HSE06-D3(BJ)//r²SCAN+rVV10 predicts that the reaction O-GaEt2* + H → O-GaEt(CH2CH2)* + H2 (hydrogen abstraction by a radical; following O-H* + GaEt3 → O-GaEt2* + C2H6; the grafted Ga is bonded to one O and one OH of the surface) on α-cristobalite SiO2(101) with 4.9 single silanols per nm² (1.63 nm² cell) has a lowest unoccupied orbital energy of the slab on the vacuum scale after the step, once any gaseous product has left of -1.48 eV. HSE06-D3(BJ)//r²SCAN+rVV10 gives the etch step (*Si)2(*SiI)SiI + HF(g) → (*Si)2(*SiI)SiF + HI(g) (HF replacing I) on Si(100)-2×1 with the dangling bond of every dimer atom saturated by one I (1.18 nm² slab model) (remark: includes the strain of a crowded layer; its k-points omit Γ, so the gap may be too wide) a bottom of the slab's unoccupied states relative to vacuum at the end of the step, with any evolved gas removed of -4.08 eV. r²SCAN+rVV10 gives the etch step (*N)SiF3 + H(g) → *N• + SiHF3(g) (H• breaking the last Si-N back bond, from the Si side; once the site has reacted with 2 HF) on F/NH-terminated β-Si3N4(0001) (6.0 F/nm², 6.0 NH/nm²) (1.50 nm² slab model) (remark: one edge is a state of the slab's back) a bottom of the slab's unoccupied states relative to vacuum at the end of the step, with any evolved gas removed of -5.05 eV.